First-principles data

Al2PAs [P-4m2]; PBEsol (remark: without LO-TO splitting); top zone-centre optical mode: 414 cm⁻¹